## OH-terminated α-cristobalite SiO$_2$(101) bearing 4.9 single Si–OH groups per square nanometer, C atom (in C12H31MoN4; bonded to 3 H and C; C-C 1.53 Å; one of 3 alike) of the adsorbed product of the step O-H* + Mo(NtBu)2(NMe2)2 → O-Mo(NtBu)(NHtBu)(NMe2)2*, coverage 0.61 per nm²
r2SCAN ΔSCF on r2SCAN+rVV10 geometries results
remark: not checked against measurements; the product may have lower forms
core-level C 1s binding-energy shift (relative to C bonded to 3 H and C in gaseous Mo(NtBu)2(NMe2)2): 0.12 eV
initial-state part of the C 1s shift (relative to C bonded to 3 H and C in gaseous Mo(NtBu)2(NMe2)2): 0.62 eV
final-state (screening) part of the C 1s shift (relative to C bonded to 3 H and C in gaseous Mo(NtBu)2(NMe2)2): -0.50 eV

## uncovered (110) face of molybdenum, C atom (bonded to H and 2 C, and to 3 Mo of the surface) of intact adsorbed CoCp2, coverage 0.89 per nm²
RPBE ΔSCF on r2SCAN+rVV10 geometries results
remark: not checked against measurements; partly dissociated, with a bond stretched by over 18%
carbon 1s core-electron binding energy shift (ΔCEBE) from C bonded to 4 H in gaseous CH$_4$, after addition of the work function of the surface without adsorbate: -1.96 eV

## bare alpha-Al$_2$O$_3$ (0001), C atom (bonded to 2 C and N) of intact adsorbed aniline, coverage 0.73 per nm²
HSE06 ΔSCF on r2SCAN+rVV10 geometries results
remark: not checked against measurements
C 1s core-level shift relative to C bonded to N and 2 C in gas-phase aniline: 0.65 eV

## chlorine-passivated Si(100)-2×1 surface with a single Cl on every dimer atom, C atom (bonded to H, C and N; one of 2 alike) of intact adsorbed imidazole, coverage 0.85 per nm²
r2SCAN ΔSCF on r2SCAN+rVV10 geometries results
remark: not checked against measurements; a bond of the surface opens; less sure, as electrons probably drifted into a level that the hole pulls down
core-level C 1s binding-energy shift (relative to C bonded to H, C and N in gaseous imidazole, 1.37 and 1.37 Å from its heavy neighbours): 0.95 eV
final-state (screening) part of the C 1s shift (relative to C bonded to H, C and N in gaseous imidazole, 1.37 and 1.37 Å from its heavy neighbours): -1.89 eV

## hydroxylated m-HfO$_2$($\bar{1}$11) with terminal and bridging OH coverages of 2.3 and 2.3 nm⁻², C atom (bonded to 3 H and C; one of 2 alike) of intact adsorbed iPrOH, coverage 0.76 per nm²
PBEsol ΔSCF on r2SCAN+rVV10 geometries results
remark: not checked against measurements
core-level C 1s binding-energy shift (relative to C bonded to 3 H and C in gaseous iPrOH): -0.60 eV

## bare, unpassivated amorphous InGaZnO$_4$, C atom (in C2H5; bonded to 3 H and C) of reacted ZnEt2 (split into C2H5Zn (on O) and C2H5 (on In)), coverage 0.86 per nm²
HSE06 ΔSCF on r2SCAN+rVV10 geometries results
remark: not checked against measurements; one small patch, and a learned potential made the glass; other products may be lower
core-level C 1s binding-energy shift (relative to C bonded to 3 H and C in gaseous ZnEt2): 0.27 eV

## Ir(111) slab with a p(2×2) array of O adatoms in threefold fcc positions (¼ monolayer), C atom (in C14H17Ru; bonded to 2 H and 2 C; one of 2 alike) of the adsorbed product of the step Ru(EtCp)2 → C14H17Ru* + H* (Ru(EtCp)2 dissociates at a C-H bond of an ethyl's CH3), coverage 0.98 per nm²
r2SCAN ΔSCF on r2SCAN+rVV10 geometries results
remark: not checked against measurements; the product may have lower forms
core-level C 1s binding-energy shift (relative to C bonded to 2 H and 2 C in gaseous Ru(EtCp)2, after adding the adsorbate-free surface's work function): -1.14 eV
initial-state part of the C 1s shift (relative to C bonded to 2 H and 2 C in gaseous Ru(EtCp)2, after adding the adsorbate-free surface's work function): 1.15 eV
final-state (screening) part of the C 1s shift (relative to C bonded to 2 H and 2 C in gaseous Ru(EtCp)2, after adding the adsorbate-free surface's work function): -2.29 eV

## bare NiAl(110), C atom (in C4H10Ga; bonded to 3 H and C; one of 2 alike) of reacted GaEt3 (split into C4H10Ga (on Al and Ni) and C2H5 (on Al and Ni)), coverage 1.08 per nm²
RPBE ΔSCF on r2SCAN+rVV10 geometries results
remark: not checked against measurements; other products may be lower
C 1s XPS chemical shift from C bound to 3 H and one C in gas-phase Ga(C2H5)3, with the work function of the surface before adsorption added: -1.06 eV

## Ru(0001), with a full layer of H in fcc hollows, C atom (in C6H12; bonded to H and 2 C, and to Ru of the surface; C-C 1.49 to 1.53 Å, C-surface Ru 2.17 Å) of reacted 3-hexyne (turned into C6H11 (with H from the slab, on H and Ru)), coverage 0.99 per nm²
RPBE ΔSCF on r2SCAN+rVV10 geometries results
remark: not checked against measurements; other products may be lower
core-level C 1s binding-energy shift (relative to C bonded to 2 C in gaseous hexyne, after adding the adsorbate-free surface's work function): -1.65 eV